Simulation summary

KSb (P212121, #19), (101) slab, against: water / HSE06, with the vacuum from r2SCAN+rVV10 / ionisation potential at the HSE06 level 2.83 eV / electron affinity (EA) from the HSE06 hybrid functional 1.64 eV